First-principles data

Crystal & Space group & Theory & Result \\
\hline
Y2Mg3Ni2 & Cmmm & DFT (r2SCAN) & density of electronic states at ε$_{F}$ 0.63 per eV per atom \\
C14 Laves phase Mn$_{2}$Th & - & DFT (r2SCAN) & ħω_p 2.63 eV; root mean square (RMS) electron velocity on the Fermi surface 2.47 ×10⁵ m/s; ρλ 18.8 ×10⁻¹⁶ Ω m²; plasma frequency along the direction where it is lowest 2.57 eV; maximum plasma frequency 2.77 eV; resistivity scaling figure of merit ρλ for the best axis 17.2 ×10⁻¹⁶ Ω m² \\
tetragonal ZnCu$_{6}$Pt & P4/mmm & DFT (r2SCAN) & ρλ along the worst axis 11.3 ×10⁻¹⁶ Ω m² \\
tetragonal Cu$_{4}$HfSc & P4/mmm & DFT (r2SCAN) & reflectance at 450 nm 50 %; reflectance at 550 nm 50 %; reflectance at 633 nm 50 %; reflectance at 650 nm 50 % \\
orthorhombic Pd$_{4}$Ni$_{2}$As$_{3}$ & Amm2 & DFT (r2SCAN) & ε$_{2}$^inter(0.5 eV) 59; ε$_{2}$^inter(0.75 eV) 30; ε$_{2}$^inter(1 eV) 25; ε$_{2}$^inter(1.25 eV) 23; ε$_{2}$^inter(1.5 eV) 22; ε$_{2}$^inter(2 eV) 18 \\
monoclinic C$_{5}$H$_{4}$O$_{4}$N$_{2}$ & P2$_{1}$ & r2SCAN+rVV10 & CBM effective mass 5.50 m_e \\
tetragonal Pd$_{3}$Ti$_{5}$ & P4/mmm & DFT (r2SCAN) & mean atomic volume 15.9 Å^3/atom \\
tetragonal GaAg$_{2}$SrGe & I4mm & DFT (r2SCAN) & real part of the dielectric function at 633 nm -2.7; imaginary permittivity ε″ at 633 nm 10 \\
Pd2Pt & I4/mmm & DFT (r2SCAN) & ħω_p 7.07 eV; root mean square (RMS) electron velocity on the Fermi surface 4.58 ×10⁵ m/s; ρλ 5.52 ×10⁻¹⁶ Ω m²; plasma frequency along the direction where it is lowest 6.85 eV; maximum plasma frequency 7.17 eV; resistivity scaling figure of merit ρλ for the best axis 5.32 ×10⁻¹⁶ Ω m² \\
Ba10As4O3 & I4/mmm & r2SCAN+rVV10 & ħω_p 2.17 eV; root mean square (RMS) electron velocity on the Fermi surface 3.49 ×10⁵ m/s; ρλ 39.2 ×10⁻¹⁶ Ω m²; plasma frequency along the direction where it is lowest 1.06 eV; maximum plasma frequency 2.54 eV; resistivity scaling figure of merit ρλ for the best axis 28.8 ×10⁻¹⁶ Ω m² \\
monoclinic SnCs$_{2}$S$_{14}$ & P2$_{1}$/c & r2SCAN+rVV10 & centre of gravity of the occupied S 3p states with respect to the top of the valence band -3.37 eV \\
monoclinic RhGeSb & P2$_{1}$/c & DFT (r2SCAN) & shortest Rh–Ge distance 2.44 Å; shortest Rh–Sb distance 2.63 Å \\